Calculations on a Hf atom (bonded to 4 Br, and to 2 O of the surface) of intact adsorbed HfBr4 on hydroxylated α-cristobalite SiO$_{2}$(101) (single silanols, 4.9 OH/nm²) (adsorbed at an areal density of 0.61/nm²) with HSE06 ΔSCF on r2SCAN+rVV10 geometries (remark: its lab check passed, but had no case like this; its calibration, in a metal, may not carry over; less sure for a transition metal in a compound) yield a core-level Hf 4f7/2 binding energy (from the vacuum level of the adsorbate-free surface, calibrated to one measured line) of 23.14 eV.

Calculations on the reaction SiN(C(CH3)(NCH3))(CH3)* → Me-amd* + Si* on Si-terminated IrSi(011) (axes b < a < c) (Me-amd: N,N'-dimethylacetamidinate) with harmonic transition-state theory on r2SCAN+rVV10//rev-vdW-DF2 (remark: the same calculation in rev-vdW-DF2 missed its lab check on barriers) yield a log10 of the forward rate constant in s⁻¹ (200 °C) of 1.4, a log10 of the forward rate constant in s⁻¹ (300 °C) of 3.4, a log10 of the forward rate constant in s⁻¹ (400 °C) of 4.8 and a log10 of the backward rate constant in s⁻¹ (300 °C, per site at unit coverages) of 6.3.

Calculations on the NH$_{2}$* + O* → NH* + OH* step on the (111) surface of Pt with rev-vdW-DF2 yield a N-H distance in the transition state (breaking bond) of 1.31 Å, a H-O distance in the transition state (forming bond) of 1.21 Å, a magnitude of the transition state's imaginary frequency (rigid slab) of 1208 cm-1, a net Bader charge on the adsorbate in the transition state of -0.78 e and a zero-point correction to the forward barrier of -0.15 eV.

Calculations on the reaction W(N(CH3)2)* + H* → W* + HN(CH3)2* on W(110) with RPBE//rev-vdW-DF2 (remark: this method puts whole depositions too far uphill) yield a reaction energy (each species adsorbed separately) of 0.43 eV.

With LAK on r2SCAN geometries, we obtain for a Zn atom (bonded to 4 O; 3.83 Å from the defect) at an O vacancy (charge 0; the missing O was bonded to 1 Ga and 3 Zn; nearest metals Zn at 1.5 Å, Ga at 1.6 Å, Zn at 2.2 Å, Zn at 2.6 Å and Zn at 2.8 Å) in amorphous In-Ga-Zn oxide (In:Ga:Zn = 1:1:4) (remark: such values missed their lab check; a learned potential made the glass; includes a lasting rearrangement of the glass) a quadrupole coupling C_Q of ⁶⁷Zn of 18.0 MHz.

Calculations on the reaction O-H* + MoO2Br2 → O-MoO2Br* + HBr on amorphous MoO$_{3}$, OH coverage 4.1 nm⁻² (native MoOx model) (A = 1.46 nm² per cell) with rev-vdW-DF2//r2SCAN+rVV10 (remark: not checked against measurements; one patch of a glass that a learned potential made) yield a reaction energy (from the separated reactants to the separated products) of 0.16 eV.

Calculations on gaseous Pt(PF3) (name: (trifluorophosphine)platinum) with CCSD(T)//ωB97X-D3(BJ) (remark: not checked against measurements) yield a vertical ionization energy of 9.20 eV, an adiabatic ionization energy of 8.85 eV, a vertical electron affinity of 1.14 eV, an adiabatic electron affinity of 1.30 eV and an anion vertical detachment energy of 1.52 eV.

Calculations on the reaction Co(tmeda)Cl* → CoCl* + tmeda* on Si-terminated CoSi2(111) (tmeda: tetramethylethylenediamine) with harmonic transition-state theory on r2SCAN+rVV10//rev-vdW-DF2 (remark: the same calculation in rev-vdW-DF2 missed its lab check on barriers; only an estimate, as no saddle converged) yield a log10 of the forward rate constant in s⁻¹ (200 °C) of 9.0, a log10 of the forward rate constant in s⁻¹ (300 °C) of 9.7, a log10 of the forward rate constant in s⁻¹ (400 °C) of 10.1 and a log10 of the backward rate constant in s⁻¹ (300 °C, per site at unit coverages) of 8.3.

With DFT-r2SCAN, we obtain for an O atom (bonded to 2 In and 2 Ga; 2.76 Å from the defect) at an O vacancy holding one H (charge +1; as H on metal; the missing O was bonded to 1 In and 2 Ga; nearest metals Ga at 1.8 Å, In at 2.0 Å, Ga at 2.7 Å, Ga at 3.0 Å and In at 3.2 Å) in amorphous In-Ga-O with In:Ga = 1:1 (remark: such values missed their lab check; a learned potential made the glass) a quadrupole coupling C_Q of ¹⁷O of -2.91 MHz and a field-gradient asymmetry η of 0.64.

With DD-PBE0 on HSE06 geometries, we obtain for a fluorine atom occupying an oxygen lattice site (F$_{O}$) in alpha-quartz GeO$_{2}$ (P3$_{1}$21, trigonal) (charge 0, spin 1/2, about C1 symmetry, nucleus: O with 2 Ge at 1.73 to 1.76 Å, 3.42 Å from the atom with the most spin) (remark: this charge is never the stable one) an isotropic ¹⁷O hyperfine coupling a of -14.8 MHz, an axial ¹⁷O hyperfine coupling b (A∥ = a + 2b) of -0.91 MHz, a quadrupole coupling eQVzz/h of ¹⁷O of -7.74 MHz and a net spin on the atom (in its Voronoi cell) of 0.014 electrons.

With r2SCAN-D4/SMD//B3LYP-D4, we obtain for the aqueous reaction H2O2 + Ge(OH)3(OGeF(OH)2) → GeF(OH)2(OOH) + Ge(OH)4 (undissociated molecules at 1 mol/L in pure water, no explicit solvent) (remark: checked against only a few measurements) a Gibbs energy of reaction at 25 °C of 14.7 kJ/mol.

With DFT-PBEsol, we obtain for wurtzite AlN with Gd on 8.33% of the cation sites ((0001) film at +3% biaxial strain, one quasi-random Al44Gd4N48 cell) (remark: the same calculation in r2SCAN+rVV10 missed its lab check) an electromechanical coupling kt² of 18.9 %.